DFT results

## (10-11) Sr2LiAsSe surface (P63/mmc, hexagonal)
r²SCAN+rVV10 results
remark: may be polar
E_surf: 0.9 J m-2